DFT results

rSCAN gives Ge2Ta3Ti3 (R32, No. 155) (superlattice with a 1 + 1 repeat) (remark: doubtful: it includes the strain energy of another functional's geometry) a heat of formation of -0.31 eV per atom.
PET-OMat-S (machine-learned potential) predicts that AuZn3 (I4/mmm) has a heat of formation of -0.15 eV per atom. In experiments on AuZn3 (Pm-3n), the formation enthalpy is -93.8 kJ/mol, or -0.243 eV/atom (298 K).
RPA@r²SCAN predicts that Ni4Si (Cmmm) has a heat of formation of -0.09 eV per atom.
DFT-PBEsol predicts that BiNiSbSn (Pm, No. 6) (superlattice with a 1 + 1 repeat) has a heat of formation of 0.20 eV per atom.
hybrid DFT (HSE06) gives NbPd (P4/nmm, No. 129) a heat of formation of -0.39 eV per atom.
rVV10 gives a sheet of BSe a heat of formation of -0.04 eV per atom.
DFT (LDA) gives Al3Co2Fe2Si (P4mm, No. 99) (superlattice with a 2 + 2 repeat) (remark: doubtful: it includes the strain energy of another functional's geometry) a heat of formation of -0.60 eV per atom.
MS-B86bl gives AuRhSr4 (P4/mmm, No. 123) (superlattice with a 1 + 1 repeat) (remark: doubtful: it includes the strain energy of another functional's geometry) a heat of formation of -0.27 eV per atom.